DFT-r2SCAN predicts that DyFe3Te4 (C2/m) has a D_calc of 6.98 g/cm³ and a density of states at the Fermi level of 0.37 per eV per atom.
DFT-r2SCAN predicts that Al1 Ga2 Nb1 (No. 139) has a D_calc of 6.93 g/cm³, a signed distance to the hull of all other phases (positive above) of 51 meV atom⁻¹, a cohesive energy of 4.30 eV per atom and a density of states at the Fermi level of 0.14 per eV per atom.
DFT-PBEsol predicts that Al1 Re6 Ti3(010) (No. 38) has a vacuum work function of 4.79 eV.
DFT-PBEsol predicts that the (100) surface of Zr2OsPtSb2 (P-4m2) (remark: may be polar) has a surface formation energy of 1.77 J/m2.
DFT-r2SCAN predicts that Be7 O8 Zn1 (No. 156) has a calculated bandgap energy of 6.03 eV.
DFT-r2SCAN gives La2 Li1 S5 Sb1 (No. 62) a rigidity modulus of 26 GPa and a Young's modulus E of 68 GPa.
DFT-HSE06 gives Ba1 La1 O13 Si3 Y3 (No. 2) a calculated bandgap energy of 6.52 eV.
DFT-r2SCAN gives Rb2 Sb6 Sn2 Zn3 (No. 217) (temperature: 300) a lattice thermal conductivity along the most conductive direction at 300 K (BTE, r2SCAN) of 1.12 W/mK, a 4ph scattering rate Γ_4ph normalised by the total rate for heat-carrying modes at 300 K (BTE with r2SCAN force constants) of 9.7 %, a r2SCAN BTE mean free path Λ50 at 50% thermal conductivity accumulation at 300 K of 40.5 nm, a lattice thermal conductivity along the a axis at 300 K from the Boltzmann transport equation with r2SCAN of 1.12 W/mK, a lattice contribution to the thermal conductivity along b at 300 K (Boltzmann transport, r2SCAN meta-GGA) of 1.12 W/mK and a lattice thermal conductivity along [001] at 300 K obtained by solving the BTE with r2SCAN force constants of 1.12 W/mK.
DFT-r2SCAN gives H16 N4 Nb1 O15 W4(120) (No. 81) a surface formation energy of 0.80 J/m2.
DFT-HSE06 gives Y2TaReB8 (Pmc21) a calculated direct gap Eg^dir of 0.23 eV.
r2SCAN+rVV10 gives In4AsP3 (P-43m) (temperature: 300) a lattice thermal conductivity along [001] at 300 K obtained by solving the BTE with r2SCAN force constants of 41.24 W/mK.
DFT-r2SCAN gives Ge1 O6 Te1 Zn1 (No. 149) a percentage of the positive CTE contribution offset by negative-Grüneisen modes at 300 K (r2SCAN) of 0.00 % and an orientationally averaged coefficient of linear thermal expansion αL at 300 K from fully quasiharmonic r²SCAN calculations of 9.4 ppm/K.